DFT results

According to r2SCAN+rVV10, the reaction Al(NMe2)* + F* + Ga(NMe2)3(g) → Al(NMe2)2* + GaF(NMe2)2(g) at a top Al atom (originally bonded to 5 F) on (11-20) surface of α-AlF3 (1.39 nm² surface cell) (remark: not checked against measurements; a state may be metastable) has an energy change on ligand uptake of 0.26 eV. At the r2SCAN+rVV10 level, the reaction InCl3(CO)* + CO(g) → InCl3(CO)2* at a top In atom (originally bonded to 5 O) on clean bixbyite In2O3(111) (1.78 nm² surface cell) (remark: not checked against measurements; a state may be metastable) shows an energy change on ligand uptake of -0.49 eV.